{"formula": "Sb2O3", "sg": "Fd-3m", "xc": "diffusion Monte Carlo on cohesion (with LDA's fixed nodes, against r2SCAN)", "cohesive energy correction ΔE_coh from diffusion quantum Monte Carlo [eV per atom]": 0.01}
{"formula": "B3N3I2", "sg": "Pc, #7", "xc": "diffusion Monte Carlo on cohesion (with LDA's fixed nodes, against r2SCAN+rVV10)", "cohesive energy correction ΔE_coh from diffusion quantum Monte Carlo [eV per atom]": -0.06}
{"formula": "CaSiN2", "sg": "Cmce", "xc": "diffusion Monte Carlo on cohesion (with LDA's fixed nodes, against r2SCAN)", "cohesive energy correction ΔE_coh from diffusion quantum Monte Carlo [eV per atom]": -0.06}
{"formula": "calcium fluoride (CaF2)", "sg": "I41/amd, #141", "xc": "diffusion Monte Carlo on cohesion (with LDA's fixed nodes, against r2SCAN)", "cohesive energy correction ΔE_coh from diffusion quantum Monte Carlo [eV per atom]": -0.04}
{"formula": "BaB4O7", "sg": "Pmn21, #31", "xc": "diffusion Monte Carlo on cohesion (with LDA's fixed nodes, against r2SCAN)", "cohesive energy correction ΔE_coh from diffusion quantum Monte Carlo [eV per atom]": -0.08}
{"formula": "BP3O6N2", "sg": "C2, #5", "xc": "diffusion Monte Carlo on cohesion (with LDA's fixed nodes, against r2SCAN+rVV10)", "cohesive energy correction ΔE_coh from diffusion quantum Monte Carlo [eV per atom]": -0.13}
{"formula": "fluorite CdF2", "sg": "Fm-3m", "xc": "diffusion Monte Carlo on cohesion (with LDA's fixed nodes, against r2SCAN)", "cohesive energy correction ΔE_coh from diffusion quantum Monte Carlo [eV per atom]": 0.01}
{"formula": "CaCl2O8", "sg": "P-3, #147", "xc": "diffusion Monte Carlo on cohesion (with LDA's fixed nodes, against r2SCAN)", "cohesive energy correction ΔE_coh from diffusion quantum Monte Carlo [eV per atom]": -0.20}